Computed values

| crystal | theory | interface energy per unit area [J m-2] |
|---|---|---|
| AlSb (110)/Ti interface | DFT (r2SCAN) | 0.0741 |
| Si (001)/Re interface | DFT (r2SCAN) | 1.12 |
| AlGaSb2 (001)/Rh2Si interface | DFT (r2SCAN) | 0.315 |
| Sc3Si5 on BeTe(110) | DFT (r2SCAN) | 0.259 |
| Si (001)/Hf3Si2 interface | DFT (r2SCAN) | 1.18 |
| ZnTe (001)/Ti5Si3 interface | DFT (r2SCAN) | 0.970 |
| InGaP2 (110)/Pt2Si interface | DFT (r2SCAN) | 0.688 |
| Dy on InAs(001) | DFT (r2SCAN) | -3.32 |
| Pt on Ge(110) | DFT (r2SCAN) | -2.14 |
| IrO2 on InAlAs2(001) | DFT (r2SCAN) | -3.75 |
| Ge (001)/TiGe2 interface | DFT (r2SCAN) | 1.20 |
| Cd2SeTe (001)/Lu3Si5 interface | DFT (r2SCAN) | -0.393 |